CdGeO3 (C2/c) by r2SCAN → theoretical density 5.94 g/cm3, formation energy with respect to competing phases 5 meV/atom, crystal binding energy relative to isolated atoms 4.33 eV atom⁻¹; vs observed: density = 5.7 g/cm³ (diopside type, direct density measurement)
Zn2MgAs2 (P-3m1) by r2SCAN → theoretical density 5.33 g/cm3, formation energy with respect to competing phases -20 meV/atom, crystal binding energy relative to isolated atoms 2.51 eV atom⁻¹
AlCoSc (Amm2) by r2SCAN → theoretical density 4.66 g/cm3, formation energy with respect to competing phases 30 meV/atom, crystal binding energy relative to isolated atoms 4.55 eV atom⁻¹, electronic DOS g(EF) 0.63 per eV per atom
Bi15Mg32TaO72 (P3) by r2SCAN → theoretical density 6.35 g/cm3, formation energy with respect to competing phases 1 meV/atom, crystal binding energy relative to isolated atoms 4.61 eV atom⁻¹
IrAu3Sr2Ba8O16 (Pmm2) by r2SCAN → theoretical density 7.50 g/cm3, formation energy with respect to competing phases 107 meV/atom, crystal binding energy relative to isolated atoms 4.86 eV atom⁻¹
ZrGeO4 (F-43m) by r2SCAN → theoretical density 2.47 g/cm3, formation energy with respect to competing phases 238 meV/atom, crystal binding energy relative to isolated atoms 6.05 eV atom⁻¹
VAgTeO6 (P-31c) by r2SCAN → theoretical density 5.61 g/cm3, formation energy with respect to competing phases 36 meV/atom, crystal binding energy relative to isolated atoms 4.39 eV atom⁻¹
gasparite-(La) (lanthanum orthoarsenate) by r2SCAN+rVV10 → theoretical density 5.61 g/cm3, crystal binding energy relative to isolated atoms 5.75 eV atom⁻¹